Formula, Symmetry, Case, Functional, Volume [Å³ per atom]
monoclinic Pb₃HgSSe₃, "Pm, No. 6", -, HSE, 33.6
tetragonal sodium magnesium hydride Na₂MgH₄, "I4/mmm, No. 139", -, r²SCAN, 12.3
C3H12AlN, R3m, at 3 GPa, optB88-vdW, 7.8
tetragonal intermetallic Gd₂Au₂In, "P4/mbm, No. 127", -, PET-OMat-S (machine-learned potential), 24.7